Simulation summary

Task: estimate the r2SCAN result for strontium yttrium oxide (Cmcm).
Answer: D_calc 5.258 g/cm^3, mean nearest-neighbour distance 2.278 Å, lattice parameter a 3.363 Å, b lattice parameter 11.15 Å, c-axis length 11.10 Å and mean bond length between the Y site and its 6 nearest neighbours 2.301 Å
Measurements on SrY2O4 (Pnma) find a density of 5.28 g/cm³ (polycrystal, 298 K, 98.8% dense, geometric measurement).

Q: What does r2SCAN give for AlPOTeSe2 (P1)?
A: The average high-frequency dielectric constant is 5.454 and the static refractive index n(0) averaged over directions is 2.335.

Q: What does PBEsol give for In3Al3P2As4 (P3m1)?
A: The bulk modulus is 67 GPa.

Task: estimate the PBEsol result for Ca2AuZn6 (P-3m1).
Answer: C11 95.66 GPa, C12 47.95 GPa, C13 62.40 GPa, C33 92.81 GPa and C44 20.53 GPa

Q: What does PBEsol give for La2ZnIn3 (Cm)?
A: The electron-phonon resistivity at 300 K is 141.8 uOhm cm.

Q: What does r2SCAN give for ZrAl2B6 (R-3m)?
A: The density of states within about 0.4 eV of the Fermi energy is 0.194 states/eV per atom, the G_Hill is 127.3 GPa, the Young's modulus (Voigt–Reuss–Hill average) is 315.4 GPa, the frequency of the highest optical mode at Γ in the computed cell is 956.0 1/cm, the mixing enthalpy with respect to P6/mmm ZrB2 and P6/mmm AlB2 is 104.1 meV per atom and the Hill-averaged Poisson ratio is 0.239.

Q: What does PET-MAD-S 1.6 (machine-learned potential) give for YRh2NiB (P4/mmm) (+2% [100] uniaxial strain)?
A: The lowest optical phonon frequency at Γ (imaginary shown as negative) is 52.93 1/cm.

Task: estimate the HSE12s result for wurtzite magnesium telluride (P6_3mc) (-1.5% (0001) biaxial strain).
Answer: lowest optical phonon frequency at Γ (imaginary shown as negative) 40.51 1/cm

Q: What does r2SCAN give for YNiHgGe2 (I-4m2) (+2.25% biaxial strain in the (001) plane, other dimensions held)?
A: The lowest optical phonon frequency at Γ (imaginary shown as negative) is -26.02 1/cm.

Q: What does PBEsol give for SrAg2PbS4 (I-42m) (-1.5% [100] uniaxial strain)?
A: The computed bandgap is 0.00 eV.

Q: What does HSE06 give for NaAgTe (P6_3/mmc)?
A: The D_calc is 5.338 g/cm^3, the mean nearest-neighbour distance is 2.974 Å, the lattice parameter a is 4.759 Å, the c-axis length is 8.199 Å and the mean bond length between the Na site and its 12 nearest neighbours is 3.428 Å.

Task: estimate the rVV10 result for TiZrTaSe6 (P3m1) (-0.75% (0001) biaxial strain).
Answer: volume per atom 23.4 A^3/atom

Q: What does SevenNet-0 (machine-learned potential) give for Ag3In2GaTe6 (C2)?
A: The volume per atom is 34.0 A^3/atom.

Q: What does r2SCAN give for NbAuAl (I4mm)?
A: The electron-phonon resistivity at 300 K is 38.6 uOhm cm.

Q: What does PBEsol give for ordered InAs0.8P0.2 (Imm2)?
A: The G_Hill is 27.57 GPa, the Young's modulus (Voigt–Reuss–Hill average) is 71.33 GPa, the frequency of the highest optical mode at Γ in the computed cell is 307.4 1/cm, the Hill-averaged Poisson ratio is 0.294, the empirical Vickers hardness estimate is 4.163 GPa and the polycrystalline longitudinal sound velocity is 4.165 km s⁻¹.

Task: estimate the HSE06 result for TaAuAl (I4mm).
Answer: density of states within about 0.2 eV of the Fermi energy 0.426 states/eV per atom and average vF 4.879 10⁵ m/s

Q: What does PBEsol give for Cd2SnPbPSb3 (P1)?
A: The density of states within about 0.2 eV of the Fermi energy is 0.068 states/eV per atom.

Q: What does MACE-MPA-0 (machine-learned potential) give for TaVTi4Ga2 (I4/mmm) (remark: doubtful: it relaxed to a cell whose proportions differ from the given one's by over 8%)?
A: The volume per atom is 15.9 A^3/atom.

Task: estimate the r2SCAN result for ordered In0.5Al0.5Bi (I-42d) (same cell size and shape as InGaBi2).
Answer: lowest optical phonon frequency at Γ (imaginary shown as negative) 31.58 1/cm

Q: What does LDA give for SrMn2Bi2 (I4/mmm) (P = 0.5 GPa)?
A: The net spin moment is 0.00 μB/atom.

Q: What does HSE06 give for Ta2CrFe (Fm-3m) (under biaxial strain of +3% in the (001) plane, other dimensions fixed)?
A: The computed bandgap is 0.00 eV.

Q: What does MACE-MPA-0 (machine-learned potential) give for HfZr3Mo4N4 (I4mm)?
A: The volume per atom is 13.5 A^3/atom.

Task: estimate the r2SCAN result for ZrTaC2 (R-3m).
Answer: ρ0λ within the basal plane 10.94 10⁻¹⁶ Ω m² and ρ0 × λ (∥ c) 9.817 10⁻¹⁶ Ω m²

Q: What does PBEsol give for Ca2InPN4 (Pmn2_1) (remark: without LO-TO splitting)?
A: The highest optical phonon frequency at Γ is 918 1/cm.